Calculated properties

Task: estimate the DFT-PBEsol result for MgCd3Zn2S6 [P3m1, trigonal] (-3% (11-20) biaxial strain).
Answer: electron effective mass 0.17 m_e

Q: What does r²SCAN+rVV10 give for Pb2ZrTiO6 [Pmm2] (remark: doubtful)?
A: The electron effective mass is 1.12 m_e.

Task: estimate the AM05 result for Hf4N2O5 [I4cm, tetragonal].
Answer: electron effective mass 0.83 m_e

Q: What does rVV10 give for C18H12Br4 [P-1, triclinic] (-1.2% (001) biaxial strain) (remark: doubtful)?
A: The electron effective mass is 0.57 m_e.

Q: What does hybrid DFT (HSE06) give for a sheet of C3NH5I (on the lattice of C3NH5Br) (remark: doubtful: two programs disagree under PBEsol)?
A: The electron effective mass is 4.93 m_e.

Q: What does N12 give for CsAuO [Cmcm, orthorhombic]?
A: The electron effective mass is 1.09 m_e.

Task: estimate the DFT-PBEsol result for tetragonal calcium titanate perovskite (uniaxially strained by +0.8% along [100]) (remark: doubtful).
Answer: electron effective mass 0.75 m_e

Task: estimate the DFT (r2SCAN) result for Ge2MgSSe2 [P-3m1].
Answer: electron effective mass 0.18 m_e

Q: What does DFT (r2SCAN) give for COTe [R3m, rhombohedral] (at p = 0.5 GPa)?
A: The electron effective mass is 1.07 m_e.

Q: What does SCAN give for SnSi2O6 [C222, orthorhombic] (at p = 5 GPa)?
A: The electron effective mass is 0.62 m_e.

Q: What does rev-vdW-DF2 give for Bi6Se4S2Te3 [C2/m]?
A: The electron effective mass is 0.13 m_e.

Task: estimate the hybrid DFT (HSE06) result for MgLi2SnS4 [I-42m, tetragonal].
Answer: electron effective mass 0.34 m_e

Task: estimate the rev-vdW-DF2 result for C4H20B4Cl2N2O6 [P-1, triclinic] (at p = 3 GPa) (remark: doubtful).
Answer: electron effective mass 8.42 m_e

Q: What does BEEF-vdW give for Rb2SiSb2 [Ibam, orthorhombic]?
A: The electron effective mass is 0.96 m_e.

Q: What does BLYP give for Sr6SbP5 [P31m] (remark: doubtful: the gap is so narrow that the bands may be inverted)?
A: The electron effective mass is 0.27 m_e.

Q: What does DFT-PBEsol give for Ga5AlP2As4 [Pmm2, orthorhombic]?
A: The electron effective mass is 0.07 m_e.